Computed values

Formula; Case; Theory; Result
[FeF4]²⁻ in aqueous solution; distorted tetrahedral, quintet; ωB97M-V/SMD//B3LYP-D4 with no outer waters; Fe-F bond order (Wiberg) 0.25
[FeF2(H2O)4]+ (solvent: water); octahedrally coordinated, sextet spin state; ωB97M-V/SMD//B3LYP-D4 with no outer waters; "Fe-F bond order (Wiberg) 0.47; smallest Wiberg bond order among the Fe–OH2 bonds 0.18; largest Wiberg index between iron and any aqua ligand 0.21"